DFT results

interstitial O near the orthorhombic HfO2(100)/amorphous SiO2 interface, 0.1 Å into the orthorhombic HfO2 from interface 1, bonded to 4 Hf at charge +1, bonded to 3 Hf at charge -2 / TASK (remark: one site in one model; a metastable level in HSE06; its depth differs with its charge; the same calculation in HSE06 missed its lab check) / CTL (-1/-2) relative to the o-HfO2 VBM 1.23 eV